DFT results

r2SCAN+rVV10 on rescaled PBEsol geometries gives adsorbed atomic H on the (111) surface of Cu (space group Fm-3m) (unreconstructed, with the B step (close-packed, with a triangular microfacet), on the vicinal (332) surface with terraces 11.7 Å wide, one H per 7.6 Å of step, with H in the terrace's middle, bonded to 2 Cu of the terrace) (remark: not checked against measurements; sensitive to the k-mesh) an energy relative to its best terrace site of 0.14 eV.